First-principles data

1. In2AlN3 (C2/m), on the lattice of Y2AlN3: r²SCAN mean nearest-neighbor separation 2.187 Å, mean distance between the indium site and the 6 closest atoms 2.382 Å
2. ferrite (Fe), +2% biaxial strain in (001), no Poisson relaxation: GGA-PBE mean nearest-neighbor separation 2.485 Å, shortest Fe–neighbor distance in the first coordination shell 2.485 Å, first-shell Fe bond distance (max.) 2.485 Å
3. BaK2Si4 (Ima2, #46), +1.5% biaxial strain in (001), no Poisson relaxation: GGA-PBE mean nearest-neighbor separation 2.821 Å, shortest Si–neighbor distance in the first coordination shell 2.412 Å, first-shell Si bond distance (max.) 2.468 Å
4. B2Mg (P6/mmm, #191), lattice fixed to that of AlB2: GGA-PBEsol mean nearest-neighbor separation 1.948 Å, mean distance between the magnesium site and the 12 closest atoms 2.379 Å
5. Cl2CuF2In (P4mm, #99), lattice fixed to that of LuCuF2Cl2: PBE+D3(BJ) mean nearest-neighbor separation 2.267 Å, mean distance between the indium site and the 4 closest atoms 2.090 Å
6. CCoMnSe (Pmn2_1, #31), lattice fixed to that of CoMnCTe: GGA-PBEsol mean nearest-neighbor separation 2.066 Å, mean distance between the selenium site and the 7 closest atoms 2.677 Å
7. ordered Ta0.5Nb0.5S0.5Se1.5 (P3m1, #156), +3% biaxial strain in (0001), no Poisson relaxation: PBE+D3(BJ) mean nearest-neighbor separation 2.575 Å, shortest S–neighbor distance in the first coordination shell 2.496 Å, first-shell S bond distance (max.) 2.497 Å
8. Al10CoTa (R-3, #148), -2.4% biaxial strain in (0001), no Poisson relaxation: GGA-PBEsol mean nearest-neighbor separation 2.656 Å, shortest Ta–neighbor distance in the first coordination shell 2.748 Å, first-shell Ta bond distance (max.) 2.766 Å
9. PbSe (Fm-3m, #225), lattice fixed to that of PbS: GGA-PBEsol mean nearest-neighbor separation 2.951 Å, mean distance between the selenium site and the 6 closest atoms 2.951 Å
10. GeSe (Cmcm), on the lattice of SnSe: rev-vdW-DF2 mean nearest-neighbor separation 2.500 Å, mean distance between the germanium site and the 5 closest atoms 2.915 Å
11. MgCdHg3ZnTe6 (P1), +3.6% uniaxial strain along [010], other dimensions held: r²SCAN mean nearest-neighbor separation 2.781 Å, shortest Mg–neighbor distance in the first coordination shell 2.810 Å, first-shell Mg bond distance (max.) 2.832 Å
12. ZrHf3Si4 (Pmm2), on the lattice of ZrTa3Si4: GGA-PBEsol mean nearest-neighbor separation 2.607 Å, mean distance between the hafnium site and the 10 closest atoms 2.807 Å
13. AgBiCr2O8 (I-4), +5.4% shear strain between [100] and [001]: GGA-PBEsol mean nearest-neighbor separation 1.777 Å, shortest Ag–neighbor distance in the first coordination shell 2.343 Å, first-shell Ag bond distance (max.) 2.584 Å
14. ordered Si0.25Ge0.75O2 (C2, #5), +3% uniaxial deformation along [100], cell otherwise fixed: GGA-PBEsol mean nearest-neighbor separation 1.699 Å, shortest O–neighbor distance in the first coordination shell 1.628 Å, first-shell O bond distance (max.) 1.758 Å
15. CdFe2O4 (I4_1/amd, #141), +4.5% shear deformation between [110] and [001]: r²SCAN mean nearest-neighbor separation 2.046 Å, shortest O–neighbor distance in the first coordination shell 2.024 Å, first-shell O bond distance (max.) 2.162 Å
16. As2Mn3P2W (Pm, #6), +3.6% biaxial strain in (001), no Poisson relaxation: GGA-PBEsol mean nearest-neighbor separation 2.374 Å, shortest As–neighbor distance in the first coordination shell 2.371 Å, first-shell As bond distance (max.) 2.900 Å